First-principles data

a collision-limit estimate on r2SCAN-D4//PBE0-D3(BJ) predicts that the gas-phase reaction AlMe2(CH2tBu) → AlMe2 + CH2tBu (remark: not checked against measurements) has a common logarithm of an upper bound on the high-pressure-limit rate constant in s⁻¹ at 200 °C of -13.6, a common logarithm of an upper bound on the high-pressure-limit rate constant in s⁻¹ at 300 °C of -7.8 and a common logarithm of an upper bound on the high-pressure-limit rate constant in s⁻¹ at 400 °C of -3.7. rev-vdW-DF2//r2SCAN+rVV10 gives SiMe3(NEt2) adsorbed on amorphous Si3N4 with 4.3 NH2 and 4.3 NH per nm² (coverage 0.86 per nm², intact) (remark: not checked against measurements; one small patch, and a learned potential made the glass; the surface is metastable, as it has a lower form) an adsorption energy (negative if bound) of -0.71 eV. CCSD(T)//ωB97X-D3(BJ) gives gaseous BF2Br (name: bromodifluoroborane) (remark: not checked against measurements; the ion is at best metastable) an AEA of 0.01 eV and a first VDE of the corresponding monoanion of 1.74 eV. DFT-HSE06 gives a V_O filled by one H in amorphous In-Zn-O, In:Zn = 2:1 (mean over 7 sites in a 3 In + 1 Zn environment) (remark: a learned potential made the glass; not checked against measurements) a reaction energy of H₂ gas with the vacancy to fill it, per H atom, charge +2 empty and +1 filled, Fermi level at the conduction band edge (CBM), negative if favorable of 0.18 eV. DFT (LDA) gives t-phase ZrO₂ (P42/nmc) with 6.25% Er (cation-site basis) and 1.56% compensating O vacancies (O-site basis) (in-plane lattice fixed to the polar phase's (111) plane at +2% biaxial strain, most stable orientation of this phase, one Zr₃₀Er₂O₆₃ special quasirandom structure) (remark: not checked against measurements; the tetragonal cell is distorted, and is tetragonal only on average; 4f levels left out) a calculated E_g (counting any defect levels) of 4.0 eV. PBE0-D3(BJ)//ωB97X-D3(BJ) predicts that the gas-phase ligand exchange SiH3N(CH3)2 + AlCl3 → SiH2ClN(CH3)2 + AlHCl2 (remark: not checked against measurements) has a 298 K reaction enthalpy of 30.3 kJ/mol. optB86b-vdW on r2SCAN geometries gives Ti migration by the vacancy mechanism in ZrN [Fm-3m] (on Zr's site, paired with a vacancy of Zr) (remark: the same calculation in r2SCAN missed its lab check) an E_a for diffusion at constant c_v of 3.94 eV. DFT-r2SCAN predicts that Tl substituting for Si at the (111) coherent twin boundary in SiC [F4̄3m, no. 216] (rotation twin, q = -1) (remark: not checked against measurements) has a dopant segregation energy at the site closest to the fault plane, taken from the side of the polar fault with the lower dopant energy, negative values meaning segregation is favored of -0.020 eV. B2GP-PLYP-D3(BJ)//ωB97X-D3(BJ) gives the gas-phase dissociative ionization e⁻ + TiCl4(NMe3) → TiCl3(NMe3) + Cl⁺ + 2 e⁻ (remark: not checked against measurements) a 0 K thermochemical threshold energy of 16.07 eV. DFT-r2SCAN predicts that interstitial H (charge -1) in amorphous In-Ga-Zn oxide (In:Ga:Zn = 2:1:3) (remark: not checked against measurements; a learned potential made the glass; without the cell's charged background, about 0.2 eV higher per unit of positive charge; with the core hole its sign may differ; some sites aren't minima in HSE06; some sites include a lasting rearrangement of the glass; most sites probably have a lower form) has a mean of 8 per-site averages of the initial-state O 1s XPS binding energy shift for oxygen within 4 Å of the defect, with respect to the same atoms in its absence of -0.09 eV, an initial-state O 1s ⟨E_B(with defect) − E_B(without defect)⟩ over the same O atoms within 4 Å of the defect (minimum of 8 sites) of -0.15 eV and an initial-state O 1s binding energy shift (averaged over O atoms within 4 Å of the defect, relative to the same atoms in the defect-free structure, maximum of 8 sites) of 0.01 eV. B2GP-PLYP-D3(BJ)//ωB97X-D3(BJ) predicts that gaseous PCl2 (name: phosphorus dichloride) (remark: not checked against measurements) has a vertical ionization energy of 8.75 eV, an AIE of 8.60 eV, an EA_vert of 1.27 eV, an AEA of 1.53 eV and a first VDE of the corresponding monoanion of 1.70 eV. HSE06-D3(BJ)//r2SCAN+rVV10 predicts that the reaction [C4H9S]* + MoO2Cl2 → Cl* + [C4H9S]MoO2Cl at a full inhibitor layer of butanethiol (bound by BuSH + OH* → C4H9S* + H2O; 4.1 per nm²), less one molecule per cell, on amorphous WO3 with 4.1 OH per nm² (a model of tungsten's native oxide) (1.46 nm² cell) (remark: not checked against measurements; from a constrained structure, not a true saddle; one patch of a glass that a learned potential made) has an E_TS relative to the separated reactants of -0.21 eV and an activation energy from the adsorbed state of 0.83 eV.